Calculated properties

Within PBEsol, NaCu2N in P4/mmm, no. 123 (remark: doubtful: the cell and its end members may not have kept one structure) is found to have a mixing enthalpy with respect to Pm-3m Cu3N and Pm-3m Na3N of -175.5 meV atom⁻¹.
Na2CuN in P4/mmm, no. 123 was studied in vdW-DF3-opt2 (remark: doubtful: it includes the strain energy of another functional's geometry), where its mixing enthalpy with respect to Pm-3m Cu3N and Pm-3m Na3N equals -209.5 meV atom⁻¹.